Simulation summary

HSE06@PBE predicts that YLuAl2O6 (P-3m1) (+0.8% biaxial strain in the (10-10) plane) has a theoretical smallest valence-to-conduction band gap at the same k-point of 5.546 eV.
GFN1-xTB (tight binding) predicts that S8TaW3 (Cm) (+1% (100) biaxial strain) has an electronic density of states near the Fermi level (within about 0.4 eV) of 0.344 states/eV per atom, an E_strained − E_unstrained of 2.340 meV/atom and an average in-plane stress (σxx + σyy)/2 (tensile > 0) of 2.153 GPa.